Calculated properties

Q: What does r²SCAN give for V<sub>2</sub>MoRu (Fm-3m, No. 225)?
A: The nearest neighbours (V–Mo) is 2.61 Å and the nearest neighbours (V–Ru) is 2.61 Å.

Task: estimate the r2SCAN+rVV10 result for AgAu2PS4 (I222).
Answer: volume 21 Å³/atom

Task: estimate the r²SCAN result for ScNi<sub>2</sub>Cu<sub>3</sub> (P6/mmm, No. 191).
Answer: resistivity times mean free path along worst axis 13.9 ×10⁻¹⁶ Ω m²

Task: estimate the r2SCAN+rVV10 result for C4H12N2O13Sr2 (P-1).
Answer: electron density of states mass 9.5 m_e, effective density of conduction states at 300 K 7.4e+20 per cm³, distance to the next conduction band 0.05 eV, hole mass 9.6 m_e, hole density of states mass 14 m_e and effective density of valence states at 300 K 1.3e+21 per cm³

Task: estimate the r²SCAN result for Y<sub>3</sub>Ir<sub>2</sub>AuZn<sub>3</sub> (P-62m, No. 189).
Answer: states at the Fermi level 0.50 per eV per atom

Task: estimate the HSE result for Ti2Sn3O10 (Cmm2).
Answer: computed least direct gap 3.59 eV, computed band gap with spin-orbit coupling 3.60 eV and computed least direct gap with spin-orbit coupling 3.60 eV

Q: What does r2SCAN+U shifted to the HSE06 gap give for CrSnSbO6 (P-31c)?
A: The refractive index at long wavelengths is 2.04, the electronic permittivity is 4.15, the refractive index at 589 nm is 2.08, the birefringence at long wavelengths is 0.098, the birefringence at 589 nm is 0.104 and the Abbe number is 31.

Task: estimate the r²SCAN result for Ti<sub>6</sub>CSb (R-3, No. 148).
Answer: nearest neighbours (Ti–C) 2.09 Å and nearest neighbours (Ti–Sb) 2.87 Å